{"compound": "ordered In0.5Ga0.25Al0.25N", "space_group": "Pm", "method": "PW91", "remark": "doubtful: it includes the strain energy of another functional's geometry", "enthalpy of formation [eV/atom]": -0.42}
{"compound": "FePd", "space_group": "P63/mmc", "system": "(10-10) surface, 7.0 Å film", "method": "PBEsol", "density of states N(E) averaged over approximately EF ± 0.2 eV [states/eV per atom]": 0.845, "spin polarization around the Fermi energy [%]": -64.17, "largest on-site spin moment [Bohr magnetons]": 2.968}